Calculated properties

At the HSE06 level, a (101) slab of YNi2Cu4 (about 8 Å thick, orientation given in the ordered crystal's axes, with silver in place of the outermost copper) (remark: doubtful) shows an electron work function of 4.39 eV.